DFT results

* PbSnGeCl6 in P42nm, no. 102: r²SCAN+rVV10 mean Bader charge (Pb) 1.35 e, mean Bader charge (Sn) 1.37 e, mean Bader charge (Ge) 1.21 e, mean Bader charge (Cl) -0.66 e
* Ba2Sr3As3 in P63/mcm: r²SCAN+rVV10 mean Bader charge (Ba) 1.23 e, mean Bader charge (Sr) 1.29 e, mean Bader charge (As) -2.00 e
* Ba2CuZnCr2F14 in C2/c, no. 15: r²SCAN+U mean Bader charge (Ba) 1.76 e, mean Bader charge (Cu) 1.45 e, mean Bader charge (Zn) 1.55 e, mean Bader charge (Cr) 2.05 e, mean Bader charge (F) -0.76 e
* MnTaVO6 in P-31c, no. 163: r²SCAN+U mean Bader charge (Mn) 1.68 e, mean Bader charge (Ta) 2.99 e, mean Bader charge (V) 2.37 e, mean Bader charge (O) -1.17 e
* CsK2Tl3I6 in C2/m, no. 12: r²SCAN+rVV10 mean Bader charge (Cs) 0.79 e, mean Bader charge (K) 0.83 e, mean Bader charge (Tl) 0.60 e, mean Bader charge (I) -0.71 e
* Zr3Zn2 in P42/mnm, no. 136: r²SCAN mean Bader charge (Zr) 0.87 e, mean Bader charge (Zn) -1.30 e
* hafnium carbodiimide in Pbcn, no. 60: r²SCAN mean Bader charge (Hf) 2.66 e, mean Bader charge (C) 1.88 e, mean Bader charge (N) -1.60 e
* lanthanum gallium garnet in Ia-3d, no. 230: r²SCAN mean Bader charge (La) 2.18 e, mean Bader charge (Ga) 1.94 e, mean Bader charge (O) -1.35 e